Within DD-PBE0 on HSE06 geometries, Sb on C's site in C in Fd-3m (charge 0, spin 1/2, about C3v symmetry, nucleus: C with 4 C at 1.53 to 1.57 Å, 2.97 Å from the atom with the most spin, mean of 3 alike) (remark: the cell is far too small for this state) is found to have an isotropic ¹³C hyperfine coupling constant of 39.1 MHz, a ¹³C anisotropic hyperfine parameter b (A∥ = a + 2b) of 0.88 MHz and a net spin within the atom's Voronoi cell of 0.013 electrons.
A P–F defect pair (P_Si–F_i) in 4H-SiC (4H polytype, charge +1, spin 1/2, on the quasi-cubic site of Si, about C1 symmetry, nucleus: C with 1 P at 1.77 Å, 2 Si at 1.83 to 1.90 Å and 1 F at 2.02 Å, with the most spin) was studied in PBEsol on HSE06 geometries (remark: this charge is never the stable one), where its isotropic ¹³C hyperfine coupling constant equals 61.5 MHz, its ¹³C anisotropic hyperfine parameter b (A∥ = a + 2b) equals 58.5 MHz and its net spin within the atom's Voronoi cell equals 0.598 electrons.